Simulation summary

| formula | space group | system | method | result |
|---|---|---|---|---|
| GaAs | F-43m, cubic | ordered substitutional alloy with Mn occupying 1/8 of the Ga sites, F-43m Ga7MnAs8 cell, zero net charge, [111] tensile loading, transverse and shear stresses relaxed | r²SCAN | strain energy at 15% tensile strain 149.6 meV atom⁻¹; strain energy at 16.6% tensile strain 176.7 meV atom⁻¹; strain energy at 17.5% tensile strain 192.5 meV atom⁻¹; strain energy at 18.8% tensile strain 213.5 meV atom⁻¹; strain energy at 20% tensile strain 230.4 meV atom⁻¹ |
| Ge | Fd-3m, cubic | ordered substitutional alloy with Zn occupying 1/16 of the Ge sites, F-43m Ge15Zn cell, zero net charge, (111)[11-2] shear deformation with all other strains free to relax | r²SCAN | energy increase ΔE relative to the unsheared crystal at 1.4% shear strain 0.5 meV atom⁻¹; energy increase ΔE relative to the unsheared crystal at 3.5% shear strain 2.7 meV atom⁻¹; energy increase ΔE relative to the unsheared crystal at 7% shear strain 10.4 meV atom⁻¹; energy increase ΔE relative to the unsheared crystal at 10.5% shear strain 23.1 meV atom⁻¹; energy increase ΔE relative to the unsheared crystal at 14% shear strain 40.5 meV atom⁻¹; energy increase ΔE relative to the unsheared crystal at 17.5% shear strain 62.2 meV atom⁻¹ |
| SnO2 | P4_2/mnm, tetragonal | rutile structure, shear on the (001) plane in the [010] direction, remaining stresses relaxed to zero | r²SCAN | energy increase ΔE relative to the unsheared crystal at 1.4% shear strain 0.7 meV atom⁻¹; energy increase ΔE relative to the unsheared crystal at 3.5% shear strain 4.6 meV atom⁻¹; energy increase ΔE relative to the unsheared crystal at 7% shear strain 18.3 meV atom⁻¹; energy increase ΔE relative to the unsheared crystal at 10.5% shear strain 41.1 meV atom⁻¹; energy increase ΔE relative to the unsheared crystal at 14% shear strain 72.3 meV atom⁻¹; energy increase ΔE relative to the unsheared crystal at 17.5% shear strain 111.6 meV atom⁻¹ |
| Cu3Sn | Pmmn | D0a structure, axes b < c < a, in tension along [001], other stresses relaxed | r²SCAN | strain energy at 1% tensile strain 0.3 meV atom⁻¹; strain energy at 2.5% tensile strain 2.0 meV atom⁻¹; strain energy at 5% tensile strain 7.6 meV atom⁻¹; strain energy at 7.5% tensile strain 16.5 meV atom⁻¹; strain energy at 10% tensile strain 27.8 meV atom⁻¹; strain energy at 12.5% tensile strain 40.3 meV atom⁻¹ |